First-principles data

monoclinic Au$_2$LaO$_4$ (space group C2/c, no. 15) by r²SCAN -> average QTAIM charge of La 2.22 e, average QTAIM charge of Au 0.97 e, average QTAIM charge of O -1.04 e
B₂Ba₂CuO₆ (space group C2/m, #12) by r2SCAN+U -> average QTAIM charge of Ba 1.62 e, average QTAIM charge of Cu 1.17 e, average QTAIM charge of B 2.40 e, average QTAIM charge of O -1.53 e
monoclinic NbInSrO$_5$ (space group C2/c, no. 15) by r²SCAN -> average QTAIM charge of Sr 1.67 e, average QTAIM charge of In 1.88 e, average QTAIM charge of Nb 2.92 e, average QTAIM charge of O -1.29 e
tetragonal Pd$_{12}$HfMg$_3$ (space group P4/mmm, no. 123) by r²SCAN -> average QTAIM charge of Mg 1.62 e, average QTAIM charge of Hf 1.86 e, average QTAIM charge of Pd -0.56 e
orthorhombic AlFeTa (space group Imma, no. 74) by r²SCAN -> average QTAIM charge of Ta 0.52 e, average QTAIM charge of Fe -1.65 e, average QTAIM charge of Al 1.13 e
cubic Rb$_2$GeCl$_6$ (space group Fm$\bar{3}$m, no. 225) by r2SCAN+rVV10 -> average QTAIM charge of Rb 0.88 e, average QTAIM charge of Ge 1.93 e, average QTAIM charge of Cl -0.61 e
Y2In3NpTe6 (space group C2/m) by r2SCAN+rVV10 -> average QTAIM charge of Y 1.83 e, average QTAIM charge of In 0.56 e, average QTAIM charge of Np 1.62 e, average QTAIM charge of Te -1.16 e
orthorhombic AuP (space group Imma, no. 74) by r²SCAN -> average QTAIM charge of Au -0.08 e, average QTAIM charge of P 0.08 e